SnNi2Se3 (P-3m1) | GGA-PBEsol | volume per atom 18.3 A^3/atom
(110) AlZnAuSc surface (F-43m, cubic), d_slab = 9.1 Å | r2SCAN+D3(BJ)-ATM+SOC | work function 4.18 eV
Cr2Mo (Fd-3m, cubic), neutral Mo antisite on the Cr site, simulation box of 24 atoms | vdW-DF2 | electronic density of states near the Fermi level (within about 0.4 eV) 1.299 states/eV per atom
PdPt6Mo (P4/mmm, tetragonal), neutral Pd antisite on the Mo site, simulation box of 32 atoms | MS-PBEl | electronic density of states near the Fermi level (within about 0.4 eV) 1.045 states/eV per atom
8H-SiC (P63mc), Sn substituting for Si (site 4 of 4), 12.5% Sn | DD-r2SCANH | calculated largest spacing between adjacent energy levels near the Fermi level 1.653 eV | calculated highest occupied to lowest unoccupied eigenvalue gap 1.653 eV [observed: undoped SiC (8H, P63mc): band gap = 2.86 eV (indirect, exciton gap)]
(110) Cu8Ge surface (I4/mmm, tetragonal), d_slab = 10.7 Å | HSE (remark: doubtful: it includes the strain energy of another functional's geometry) | surface formation energy 1.50 J m⁻²
Y2NCl3 (Pbcn), S substituting for Cl (3-fold site), 1 in 12 | GGA-PBEsol | calculated largest spacing between adjacent energy levels near the Fermi level 2.975 eV | calculated highest occupied to lowest unoccupied eigenvalue gap 0.000 eV
SnGa4Sb2Se (I-42m, tetragonal) | LDA | calculated highest occupied to lowest unoccupied eigenvalue gap 0.101 eV
Al9Pd2Ba (P6/mmm, hexagonal), neutral Pd vacancy defect, 24-atom simulation cell, with respect to the elemental phases | TM (remark: doubtful: it includes the strain energy of another functional's geometry) | formation energy E_f 1.88 eV
(010) ScAsTe surface (Pnma, orthorhombic), d_slab = 5.8 Å | GGA-PBEsol | surface formation energy 1.07 J m⁻²
Ti4N2AsSb (P-6m2, hexagonal), Ge substitutional on As, substituted fraction x = 1/4 | OFR2 | electronic density of states near the Fermi level (within about 0.4 eV) 0.536 states/eV per atom
MoSSe (Pnnm, orthorhombic), isolated sheet, 2L | LDA (remark: doubtful) | m_e* 0.84 mₑ